DFT results

Task: estimate the HSE06@PBE result for a (010)-oriented ordered Ge<sub>0.5</sub>Si<sub>0.5</sub>O<sub>2</sub> surface (P2<sub>1</sub>/c) (8.7-Å-thick slab).
Answer: ionization potential 9.8 eV

Task: estimate the PBE result for CaF2-type Al<sub>2</sub>Pt.
Answer: electronic DOS in a window of about ±0.4 eV centered on the Fermi energy 0.396 states/eV per atom

Task: estimate the r2SCAN result for a (001)-oriented FeCo surface (P2/c) (8.0-Å-thick slab) (remark: doubtful: it includes the strain energy of another functional's geometry).
Answer: surface energy per unit area 2.7 J/m2

Q: What does PBEsol give for Ge3SnSi2N8 (R-3m)?
A: The calculated band gap is 1.2 eV.

Q: What does RPBE+SOC give for a (010)-oriented PtTiSi<sub>2</sub> surface (Pmn2<sub>1</sub>) (11.2-Å-thick slab)?
A: The electronic DOS in a window of about ±0.2 eV centered on the Fermi energy is 0.727 states/eV per atom.

Task: estimate the PW91 result for ordered Al<sub>3</sub>Si<sub>0.5</sub>Ge<sub>0.5</sub> (P-6m2).
Answer: electronic DOS in a window of about ±0.4 eV centered on the Fermi energy 0.438 states/eV per atom

Q: What does PBE give for GeSi<sub>2</sub>N<sub>4</sub> (Pm)?
A: The electron band mass is 0.40 m_e.

Q: What does r2SCAN give for C replacing B in Ru<sub>3</sub>YB<sub>2</sub> (P6/mmm) (dopant: C, 8.33%)?
A: The lattice constant a is 5.484 Å, the c is 3.008 Å, the mean dopant–neighbour distance over the 6 closest atoms is 2.131 Å and the change in cell volume per atom is -0.320 %.

Task: estimate the r2SCAN result for Sb4Se3S3 (Pmn21) (remark: doubtful: it includes the strain energy of another functional's geometry).
Answer: mixing energy relative to Sb<sub>2</sub>Se<sub>3</sub> and Sb<sub>2</sub>S<sub>3</sub> in the Pnma structure 4.927 meV per atom

Task: estimate the PBE result for a neutral vacancy on the Al sublattice in Al<sub>2</sub>SrSi<sub>2</sub> (P-3m1) (simulation box of 30 atoms).
Answer: electronic DOS in a window of about ±0.4 eV centered on the Fermi energy 0.285 states/eV per atom

Q: What does PBEsol give for a sheet of PdTa2Te2SSe3?
A: The electronic DOS in a window of about ±0.4 eV centered on the Fermi energy is 0.215 states/eV per atom.

Q: What does LDA give for Au replacing Pt (6-fold site) in jacutingaite (HgPt<sub>2</sub>Se<sub>3</sub>) (dopant: Au, 8.33%)?
A: The electronic DOS in a window of about ±0.4 eV centered on the Fermi energy is 0.191 states/eV per atom.

Q: What does PBEsol give for a (010)-oriented NiFe<sub>2</sub> surface (Immm) (5.1-Å-thick slab)?
A: The electronic DOS in a window of about ±0.2 eV centered on the Fermi energy is 1.174 states/eV per atom, the spin polarisation near the Fermi level is -65.54 % and the highest spin moment of any atom is 2.830 Bohr magnetons.

Task: estimate the r2SCAN result for a (11-20)-oriented ordered Sc<sub>0.5</sub>In<sub>0.5</sub>N surface (R-3m) (11.5-Å-thick slab).
Answer: mean nearest-neighbour distance 2.190 Å, z<sub>max</sub> − z<sub>min</sub> of the slab's atomic positions 9.697 Å and minimum atomic pair distance r<sub>min</sub> 2.075 Å

Task: estimate the PW91 result for a (111)-oriented fcc Pd surface (8.9-Å-thick slab).
Answer: electronic DOS in a window of about ±0.2 eV centered on the Fermi energy 2.171 states/eV per atom

Task: estimate the PBE+D3(BJ) result for ordered In<sub>0.5</sub>Ga<sub>0.5</sub>S (R3m).
Answer: calculated band gap 0.9 eV